With PBE+D3(BJ), we obtain for PtS2 (space group P-3m1) an elastic constant C44 of 48.24 GPa and a Hill-averaged Poisson ratio of 0.185.
Calculations on In2Ga3AlSb6 (space group P3m1) with PBEsol yield an elastic constant C44 of 20.46 GPa, a Hill-averaged Poisson ratio of 0.275, an empirically estimated Vickers hardness of 3.753 GPa, an aggregate compressional wave velocity V_P of 3.854 km s⁻¹, an aggregate shear-wave velocity V_S of 2.146 km s⁻¹ and a θ_D from elastic constants of 227.3 K.
Calculations on Pb2SnSe3 (space group P-3m1) with PBEsol yield an elastic constant C44 of 48.77 GPa, a Hill-averaged Poisson ratio of 0.257, an aggregate compressional wave velocity V_P of 3.572 km s⁻¹, an aggregate shear-wave velocity V_S of 2.042 km s⁻¹ and a θ_D from elastic constants of 221.4 K.
With LDA, we obtain for BiSbS3 (space group R3m) an elastic constant C44 of 34.79 GPa and a Hill-averaged Poisson ratio of 0.235.